Within GGA-PBEsol, the (110) face of Cd2 S1 Se2 Zn1 (Cmc2_1) (12.4 Å film) is found to have an E_vac − E_VBM of 5.54 eV.
The (001) face of α-TeVO4 (12.1 Å film) was studied in GGA-PBEsol, where its E_vac − E_VBM equals 4.56 eV.
Within HSEsol+SOC, the (001) face of Sb2 Zn1 (P2_1/c) (8.6 Å film) is found to have an E_vac − E_VBM of 4.84 eV.
Within r²SCAN, the (010) face of La1 P2 Sb1 (Cm) (15.9 Å film) is found to have an E_vac − E_VBM of 4.39 eV.
The (010) surface of Cd3HgSeTe3 (Cm) (6.8 Å film) was studied in HSE, where its E_vac − E_VBM equals 5.74 eV.
Within r2SCAN+D3(BJ), a 2D sheet of ordered In0.5Ga0.5Se (Imm2) (1 layer) is found to have an E_vac − E_VBM of 6.04 eV.
Within r²SCAN, a neutral oxygen vacancy (V_O) (next to 1 Pt and 2 Sn) in a sheet of O4 Pt1 Sn1 (36-atom cell) (remark: doubtful) is found to have an E_vac − E_VBM of 7.32 eV.
Within HSE06+D3, a 2D sheet of Br1 H1 I1 Y1 (R3m) (3 layers) (remark: doubtful) is found to have an E_vac − E_VBM of 6.86 eV.
Within r²SCAN, the (100) face of ordered Cd0.2Hg0.8S0.2Te0.8 (Imm2) (6.8 Å film) is found to have an E_vac − E_VBM of 5.27 eV.
Within HISS, the (11-20) face of ordered Mg0.2Zn0.8S0.8Te0.2 (R3m) (5.9 Å film) is found to have an E_vac − E_VBM of 6.39 eV.
Within HSE, the (100) surface of CdSbP (C2) (8.8 Å film) is found to have an E_vac − E_VBM of 5.17 eV.
Within GGA-PBEsol, the (010) face of Cu2 S1 Se3 Si1 Zn1 (Cm) (11.5 Å film) is found to have an E_vac − E_VBM of 5.36 eV.